At the DFT-HSE06 level, the (010) surface plane of M-gadolinium tantalate (terminated by 2 O over Gd, from the bulk band edges) shows an ionization potential (IP) of 8.45 eV.
According to DFT-r2SCAN, the (011) surface of Li2CuO2 (space group Immm) (ending in Li over O, from the bulk band edges) has an ionization potential (IP) of 3.32 eV.
At the r2SCAN+U level, the (210) surface plane of RbBaMnO4 (space group #62) (terminated by O over O, from the bulk band edges) shows an ionization potential (IP) of 4.99 eV.
At the DFT-HSE06 level, the (010) surface plane of LiAuS (space group #70) (terminated by S over half a plane of Li and 2 Au, from the bulk band edges) shows an ionization potential (IP) of 6.03 eV.
At the DFT-r2SCAN level, the (100) surface plane of γ-lithium phosphate (terminated by Li2O2 over PO, from the bulk band edges) shows an ionization potential (IP) of 6.55 eV.
At the r2SCAN+rVV10 level, the (331) surface plane of potassium telluride (K2Te) (space group #225) (terminated by K over Te, from the bulk band edges) shows an ionization potential (IP) of 4.23 eV.
According to r2SCAN+U, the (010) surface of CoMn(PO4)2 (space group P21/m) (ending in 2 O over CoMnP2O4, from the bulk band edges) has an ionization potential (IP) of 8.17 eV.
According to DFT-HSE06, the (101) surface plane of HgZn2Se3 (space group #9) (terminated by Se over HgZn2Se, from the bulk band edges) has an ionization potential (IP) of 6.00 eV.
At the DFT-r2SCAN level, the (001) surface of FeAsS (space group P21/c) (ending in As over S, from the bulk band edges) shows an ionization potential (IP) of 5.26 eV.
At the DFT-r2SCAN level, the (110) surface of Ca3Ga2Si3O12 (space group Ia-3d) (ending in half a plane of O over Ga2O2, from the bulk band edges) shows an ionization potential (IP) of 8.07 eV.
According to DFT-r2SCAN, the (100) surface plane of PZT 25/75 (Pb4ZrTi3O12) (space group #107) (terminated by Pb4O4 over ZrTi3O8, from the bulk band edges) has an ionization potential (IP) of 4.87 eV.
At the r2SCAN+U level, the (100) surface plane of Ba2TaMoO6 (space group #225) (terminated by TaMoO4 over Ba2O2, from the bulk band edges) shows an ionization potential (IP) of 4.32 eV.
At the DFT-HSE06 level, the (110) surface plane of K3AuSn4 (space group #59) (terminated by half a plane of K over K and Sn, from the bulk band edges) shows an ionization potential (IP) of 2.92 eV.
At the DFT-r2SCAN level, the (110) surface of Ba2CaTeO6 (space group Fm-3m) (ending in 2 O over Ba2CaTeO2, from the bulk band edges) shows an ionization potential (IP) of 6.01 eV.
According to DFT-HSE06, the (100) surface of TlBi2Cl7 (space group P-1) (ending in Cl over Tl (out of TlCl) and Cl, from the bulk band edges) has an ionization potential (IP) of 7.80 eV.
According to DFT-r2SCAN, the (10-11) surface of Ba4TiRu3O12 (space group R-3m) (ending in Ba over O, from the bulk band edges) has an ionization potential (IP) of 3.22 eV.
According to DFT-HSE06, the (100) surface plane of Cd3Tl2Sb3 (space group #12) (terminated by TlSb over Tl, from the bulk band edges) has an ionization potential (IP) of 4.08 eV.
At the r2SCAN+rVV10 level, the (210) surface plane of ordered In0.75Al0.25Sb (space group #215) (terminated by Sb over 2 In, from the bulk band edges) shows an ionization potential (IP) of 4.45 eV.
At the DFT-HSE06 level, the (10-10) surface plane of 4H-strontium manganite (terminated by half a plane of Sr2O2 over 2 O, from the bulk band edges) shows an ionization potential (IP) of 5.66 eV.
When PbTiO3 (P4mm) is measured, the ionisation energy is 6.9 eV (valence band maximum relative to vacuum). According to DFT-r2SCAN, the (100) surface plane of PTO (PbTiO3) (space group #13) (terminated by half a plane of Pb over O, from the bulk band edges) has an ionization potential (IP) of 5.09 eV.
At the DFT-r2SCAN level, the (110) surface plane of Zn2OSe (space group #122) (terminated by Zn over OSe, from the bulk band edges) shows an ionization potential (IP) of 5.91 eV.
According to DFT-r2SCAN, the (100) surface plane of Ag3(NO3)2(N3) (space group #36) (terminated by O over Ag, from the bulk band edges) has an ionization potential (IP) of 6.30 eV.
At the r2SCAN+rVV10 level, the (001) surface plane of C14H14CoN2O8 (space group #2) (terminated by half a plane of O over H and Co, from the bulk band edges) shows an ionization potential (IP) of 4.56 eV.
At the DFT-HSE06 level, the (112) surface plane of SrCuPS4 (space group #82) (terminated by S over 2 S, from the bulk band edges) shows an ionization potential (IP) of 5.88 eV.